With r2SCAN, we obtain for the (102) surface of BeCdSe<sub>2</sub> in I-42d an E<sub>vac</sub> − E<sub>VBM</sub> of 6.12 eV.
Calculations on the (112) surface of AlInP<sub>2</sub> in P-4m2 with r2SCAN yield an E<sub>vac</sub> − E<sub>VBM</sub> of 5.71 eV.
With r2SCAN+rVV10, we obtain for the (100) surface of ZnAl2Se2S2 in C2 an E<sub>vac</sub> − E<sub>VBM</sub> of 6.25 eV.
With r2SCAN+U, we obtain for the (112) surface of NiSeO4 in Cmcm an E<sub>vac</sub> − E<sub>VBM</sub> of 8.04 eV.
Calculations on the (010) surface of Al4CO4 in Cmc21 with r2SCAN+rVV10 yield an E<sub>vac</sub> − E<sub>VBM</sub> of 5.50 eV.
With r2SCAN+D4, we obtain for the (100) surface of GeTe in Pnma an E<sub>vac</sub> − E<sub>VBM</sub> of 4.46 eV.
With r2SCAN+rVV10, we obtain for the (11-20) surface of Zn<sub>2</sub>TeSe in R3m an E<sub>vac</sub> − E<sub>VBM</sub> of 5.53 eV.
Calculations on the (11-20) surface of Mg<sub>2</sub>Ge<sub>3</sub>O<sub>8</sub> in P6<sub>3</sub>mc with r2SCAN yield an E<sub>vac</sub> − E<sub>VBM</sub> of 7.45 eV.
With r2SCAN+rVV10, we obtain for the (102) surface of Ga<sub>2</sub>MgSiN<sub>4</sub> in I-42m an E<sub>vac</sub> − E<sub>VBM</sub> of 5.32 eV.
With r2SCAN, we obtain for the (10-11) surface of fluoborite (Mg<sub>3</sub>BO<sub>3</sub>F<sub>3</sub>) an E<sub>vac</sub> − E<sub>VBM</sub> of 6.81 eV.
With r2SCAN+rVV10, we obtain for the (010) surface of Th<sub>2</sub>BaS<sub>5</sub> in P2<sub>1</sub>/c an E<sub>vac</sub> − E<sub>VBM</sub> of 6.04 eV.
With r2SCAN+rVV10, we obtain for the (110) surface of InLiTe<sub>2</sub> in I-42d an E<sub>vac</sub> − E<sub>VBM</sub> of 5.85 eV.
With r2SCAN+rVV10, we obtain for the (001) surface of Zr<sub>2</sub>HfN<sub>4</sub> in Cmcm an E<sub>vac</sub> − E<sub>VBM</sub> of 5.58 eV.
With r2SCAN, we obtain for the (010) surface of Sc<sub>2</sub>Fe<sub>2</sub>S<sub>5</sub> in Cmc2<sub>1</sub> an E<sub>vac</sub> − E<sub>VBM</sub> of 5.60 eV.
Calculations on the (01-1) surface of Au<sub>2</sub>GeF<sub>8</sub> in P-1 with r2SCAN+rVV10 yield an E<sub>vac</sub> − E<sub>VBM</sub> of 9.05 eV.
With r2SCAN, we obtain for the (0001) surface of SnCaTeO<sub>6</sub> in P312 an E<sub>vac</sub> − E<sub>VBM</sub> of 5.63 eV.